Formula & Space group & System & Method & Remark & Surface energy [J/m²] \\
\hline
(100) ordered Cs0.5Li0.5Cl surface & P4/nmm & 12.1 Å film & PET-OMAD-S (machine-learned potential) & - & 0.20 \\
Ca5Ag4Zn & P4/mmm & (101) surface, 7.2 Å film & BEEF-vdW & doubtful: it includes the strain energy of another functional's geometry & 0.74 \\